Sr2YAlS5 (Cmc2_1) by DFT-HSE06 => electronic permittivity 4.72, refractive index 2.17, birefringence 0.060, reflectance below the gap 0.137, electronic polarisability 28.6 Å³ per formula unit
LaBiCu2O2Te2 (P4mm) by DFT-r2SCAN => electronic permittivity 13.7, refractive index 3.70, birefringence 0.622, reflectance below the gap 0.330, electronic polarisability 31.0 Å³ per formula unit, highest polar longitudinal frequency 474 cm-1
RbCr3S5 (C2/m) by DFT-HSE06 => electronic permittivity 7.21, refractive index 2.68, birefringence 0.367, reflectance below the gap 0.209, electronic polarisability 28.4 Å³ per formula unit
AlPS4 (P222) by r2SCAN and r2SCAN+rVV10 => electronic permittivity 3.81, ionic permittivity 1.09, refractive index 1.95, birefringence 0.095, reflectance below the gap 0.104, electronic polarisability 17.5 Å³ per formula unit
YSbS3 (P2_1/m) by r2SCAN and r2SCAN+rVV10 => electronic permittivity 9.18, ionic permittivity 17.5, refractive index 3.03, birefringence 0.376, reflectance below the gap 0.254, electronic polarisability 20.1 Å³ per formula unit
CsPt2Se3 (R-3m) by DFT-HSE06 => electronic permittivity 7.64, refractive index 2.76, birefringence 1.031, reflectance below the gap 0.220, electronic polarisability 27.5 Å³ per formula unit
ZnIn2O4 (Pnma) by DFT-r2SCAN => electronic permittivity 4.36, ionic permittivity 8.68, refractive index 2.09, birefringence 0.041, reflectance below the gap 0.124, electronic polarisability 11.4 Å³ per formula unit
MgZn4O5 (P3m1) by DFT-HSE06 => electronic permittivity 3.50, refractive index 1.87, birefringence 0.001, reflectance below the gap 0.092, electronic polarisability 12.8 Å³ per formula unit